Calculated properties

TiNb3C4 (Pm-3m) by LDA → formation energy -0.7 eV per atom